DFT results

crystal; space group; theory; result
orthorhombic Cs2Zn3SiP4; C222, no. 21; HSE; theoretical minimum direct band gap 1.28 eV
tetragonal Cs2NbSeCl5; I4mm, no. 107; HSE; "theoretical minimum direct band gap 2.82 eV; crystallographic density Dx 3.38 g/cm³"
monoclinic copper zinc tin sulfide (Cu2ZnSnS4); Pc, no. 7; HSE; theoretical minimum direct band gap 1.36 eV
rhombohedral La2GeBr2; R-3m, no. 166; HSE; theoretical minimum direct band gap 0.84 eV
hexagonal sodium lithium yttrium antimonide (NaLi2YSb2); P6_3/mmc, no. 194; HSE; "theoretical minimum direct band gap 1.02 eV; theoretical band-gap energy (incl. SOC) 0.42 eV; crystallographic density Dx 4.09 g/cm³; decomposition energy ΔEd (compound minus competing phases) 68 meV atom⁻¹"
sulvanite Cu3NbS4; -; HSE; theoretical minimum direct band gap 3.11 eV
orthorhombic sodium copper antimonide (Na2CuSb); Cmcm, no. 63; HSE; "theoretical minimum direct band gap 1.24 eV; crystallographic density Dx 3.86 g/cm³; decomposition energy ΔEd (compound minus competing phases) -22 meV atom⁻¹"
monoclinic magnesium osmium hydride (Mg3OsH6); Cc, no. 9; HSE; theoretical minimum direct band gap 2.92 eV
tetragonal ZrP2S6; P4_2/m, no. 84; HSE; theoretical minimum direct band gap 2.82 eV
Sr2CmTaO6; Pc; HSE; theoretical minimum direct band gap 5.64 eV
tetragonal Ca3MnSbF5; P4/nmm, no. 129; r2SCAN+U; theoretical minimum direct band gap 1.19 eV
monoclinic Hf3Te2S2Br4; P2/m, no. 10; HSE; theoretical minimum direct band gap 0.55 eV